PbSnO3 (space group I4/mcm) was studied in HSE06, where its formation energy per atom equals -1.4 eV per atom.

Pt2Ge2TeSe (space group P21) was studied in PET-OMat-S (machine-learned potential), where its formation energy per atom equals -0.5 eV per atom.

ordered ZnPbSb0.5P0.5As (space group P1, no. 1) was studied in r²SCAN, where its formation energy per atom equals -0.1 eV per atom.

MoTa2SnSe8 (space group P2/m, no. 10) was studied in BEEF-vdW (remark: doubtful: it includes the strain energy of another functional's geometry), where its formation energy per atom equals -0.6 eV per atom.

Within optB88-vdW, ordered AgBS1.5Se0.5 (space group P1, no. 1) (ordered P1 structure with 42% unlike-atom pairs) (remark: doubtful: it includes the strain energy of another functional's geometry) is found to have a formation energy per atom of -0.3 eV per atom.

NaSnF2Cl (space group P2_1/m, no. 11) was studied in PET-MAD-S 1.6 (machine-learned potential), where its formation energy per atom equals -2.3 eV per atom.

Au4Ag4Ge (space group I4/mmm, no. 139) was studied in r2SCAN+SOC, where its formation energy per atom equals 0.0 eV per atom.

ordered Mg0.125Hg0.875S0.5Se0.5 (space group P3m1, no. 156) was studied in PBEsol, where its formation energy per atom equals -0.3 eV per atom.

Within WC, Ni3AgCu2Sn2 (space group R3m, no. 160) (remark: doubtful: it includes the strain energy of another functional's geometry) is found to have a formation energy per atom of 0.0 eV per atom.

TaRhCoPt (space group Pmmm, no. 47) was studied in PBEsol, where its formation energy per atom equals -0.6 eV per atom.

Sn2HgSeTe2 (space group I4/mmm) was studied in PBEsol, where its formation energy per atom equals -0.2 eV per atom.

Ga2Al2NAs3 (space group P-4m2, no. 115) was studied in PBEsol, where its formation energy per atom equals -0.2 eV per atom.

ordered In0.25Ga0.25Al0.5Sb (space group P222, no. 16) was studied in r²SCAN, where its formation energy per atom equals 0.1 eV per atom.

C11H20N2Se3 (space group P1, no. 1) was studied in optPBE-vdW (remark: doubtful: it includes the strain energy of another functional's geometry), where its formation energy per atom equals -0.1 eV per atom.

AgCu3Zn4 (space group P4/mmm, no. 123) was studied in r2SCAN-L (remark: doubtful: it includes the strain energy of another functional's geometry), where its formation energy per atom equals 0.0 eV per atom.

Ac2HfN2S2 (space group I4/mmm, no. 139) was studied in revTPSS, where its formation energy per atom equals -2.0 eV per atom.

Within LDA, ZrNi2Cu3 (space group P6/mmm) (remark: doubtful: it includes the strain energy of another functional's geometry) is found to have a formation energy per atom of -0.2 eV per atom.

MoPd7Pt (space group Imm2, no. 44) was studied in PET-OMat-S (machine-learned potential), where its formation energy per atom equals -0.1 eV per atom.

Within PBEsol, Ba6Zn5O15 (space group R32, no. 155) is found to have a formation energy per atom of -1.7 eV per atom.

Within HSE06, Ti3TaIn2C2 (space group P3m1, no. 156) is found to have a formation energy per atom of -0.8 eV per atom.

ordered TiS0.5Se1.5 (space group Pm, no. 6) was studied in r2SCAN+rVV10, where its formation energy per atom equals -1.4 eV per atom.

Within r²SCAN, Hf2OsAl3 (space group P6_3/mmc, no. 194) is found to have a formation energy per atom of -0.6 eV per atom.

Within PET-OMat-S (machine-learned potential), Cu3Co4Ag (space group Cm, no. 8) is found to have a formation energy per atom of 0.2 eV per atom.

ordered Cs0.5Rb0.5BaP (space group P-4m2, no. 115) was studied in PBEsol, where its formation energy per atom equals -0.6 eV per atom.

Within r²SCAN, Y2SeO6 (space group I-42m, no. 121) is found to have a formation energy per atom of -2.5 eV per atom.

Within HSE06+D3(BJ), C14H14N4S6 (space group P-1, no. 2) (remark: doubtful: it includes the strain energy of another functional's geometry) is found to have a formation energy per atom of 0.0 eV per atom.

Na2LaSbTe3S (space group Pm, no. 6) was studied in r2SCAN+D3(BJ)+SOC, where its formation energy per atom equals -1.2 eV per atom.

Within r²SCAN, LaAg5Se4 (space group C2/m, no. 12) is found to have a formation energy per atom of -0.6 eV per atom.

BaSrZrTaO6 (space group P4/nmm, no. 129) was studied in PBEsol, where its formation energy per atom equals -3.2 eV per atom.

Within PBEsol, TiWMoSe6 (space group P3m1) (remark: doubtful: it includes the strain energy of another functional's geometry) is found to have a formation energy per atom of -0.7 eV per atom.

Within SevenNet-l3i5 (machine-learned potential), ordered AlAs0.5Sb0.5 (space group R3m, no. 160) is found to have a formation energy per atom of -0.3 eV per atom.

InNbBr5 (space group Imma) was studied in vdW-DF-cx (remark: doubtful: it includes the strain energy of another functional's geometry), where its formation energy per atom equals -1.0 eV per atom.